Computed values

According to ωB97X-D3(BJ), the transition state of the gas-phase protolysis Rh(Me-amd)(CO)2 + CH3SH → Rh(CH3S)(CO)2 + HMe-amd (singlet path; HMe-amd: N,N'-dimethylacetamidine, Me-amd: N,N'-dimethylacetamidinate) has a H···N separation in the nascent bond of 2.62 Å and a BO_Mayer(H–N) of the forming bond of 0.00. At the ωB97X-D3(BJ) level, the reactant complex of the protolysis reaction Hf(N(CH3)2)4 + H2O2 → Hf(N(CH3)2)3(OOH) + HN(CH3)2 in the gas phase (multiplicity: singlet) shows a distance between the H and N atoms that become bonded in the reaction of 1.71 Å and a H-N Mayer bond order (bond formed by the reaction) of 0.12.